formula, symmetry, functional, result
Cd2In8SnSe3S13, #160, r²SCAN+rVV10, net magnetization 0.00 μB/atom
CeMgZr3N6, Cmc21, r2SCAN, theoretical density 6.25 g/cc; formation energy ΔE_cp relative to the most competing phases 14 meV atom⁻¹; E_coh 6.37 eV per atom